DFT results

| formula | system | theory | remark | O 1s binding energy shift without final-state effects, relative to the O average in the defect-free film [eV] | O 1s BE shift (initial state only, same atom, defective minus pristine) [eV] |
|---|---|---|---|---|---|
| InGaZnO4 in the amorphous phase | O atom (bonded to 2 In and 1 Ga; to 2 In and 2 Ga without the defect; 3.73 Å from the defect) at an O vacancy holding two H (charge +2; as one H on metal and a hydroxyl; the missing O was bonded to 2 In, 1 Ga and 1 Zn; nearest metals In at 2.0 Å, Zn at 2.1 Å, Ga at 2.3 Å, In at 2.8 Å and Zn at 3.2 Å) | r2SCAN meta-GGA | not checked against measurements; a learned potential made the glass; without the cell's charged background, about 0.2 eV higher per unit of positive charge; with the core hole its sign may differ | 0.24 | 0.09 |